Simulation summary

| Formula | Symmetry | Functional | Remark | net magnetic moment μ [Bohr magnetons per atom] | measured |
|---|---|---|---|---|---|
| ScGa5As | Pmm2 | r2SCAN meta-GGA | - | 0.00 | - |
| β-B2O3 | Cmc21 | r²SCAN0 | - | 0.00 | - |
| BeInAl2SiN5 | P2_1 | HSE06 hybrid DFT | - | 0.00 | - |
| V2C | Pbcn | r2SCAN meta-GGA | - | 0.00 | - |
| Mg4In14Sb17 | I-4m2 | r²SCAN+rVV10 | - | 0.00 | - |
| RuIrSe4 | P2/m | r²SCAN+rVV10 | - | 0.00 | - |
| Al2Sn3N4 | P3m1 | r²SCAN+rVV10 | the magnetic order is undecided | 0.00 | - |
| Fe2GaO4 | P4_1 | r²SCAN+U | - | 0.00 | Fe2GaO4 (spinel, Fd-3m): saturation moment per atom = 0.679 μB (quenched) |
| Ag4Fe2Mo3O14 | R3m | r²SCAN+U | - | 0.00 | - |
| Ba10Ni5O17 | Immm | r2SCAN meta-GGA | the magnetic order is undecided | 0.04 | - |
| KTcPO5 | C2 | HSE06 hybrid DFT | - | 0.00 | - |
| Li5GaS4 | P3_121 | r²SCANh | - | 0.00 | - |
| MgPtSn2 | Cmcm | r2SCAN meta-GGA | - | 0.00 | - |
| CaNiAu5As3 | P1 | r2SCAN meta-GGA | - | 0.00 | - |
| Ba2Mn(OH)6 | P2_1/c | r²SCAN+U | - | 0.00 | - |
| CuCrO2 | R-3m | r²SCAN+U | - | 0.00 | - |
| AlGe | P-3m1 | r2SCAN meta-GGA | - | 0.00 | - |
| Cu2CoSe3 | Pc | r²SCAN+rVV10 | - | 0.00 | - |
| Bi2Ge2Te2Se3 | P-3m1 | vdW-DF3-opt2 | - | 0.00 | - |
| GeSbTe | P-3m1 | vdW-DF3-opt2 | - | 0.00 | - |
| Cs2Pt4Zn3 | Ibam | r2SCAN meta-GGA | - | 0.00 | - |
| Ti5O8 | Cmc2_1 | r²SCAN+U | - | 0.00 | - |
| Ag2PtHfO5 | P-1 | r2SCAN meta-GGA | - | 0.00 | - |
| Ge2O3 | P21/c | r²SCAN+U | - | 0.00 | - |